Simulation summary

compound; symmetry; system; theory; remark; principal ¹¹⁵In hyperfine coupling constant of smallest magnitude [MHz]; A(¹¹⁵In) principal value (second largest in magnitude) [MHz]; largest-magnitude principal component of the indium-115 hyperfine interaction [MHz]
bixbyite diindium trioxide; #206; Zn–N complex (Zn_In–N_O), charge -1, spin 1/2, on the In site with 6 O at a mean 2.19 Å, about C1 symmetry, nucleus: In with 1 N at 2.16 Å and 5 O at 2.18 to 2.24 Å, 2.16 Å from the atom with the most spin; DFT-HSE06; the isotropic part lacks core polarization; -191; -196; -204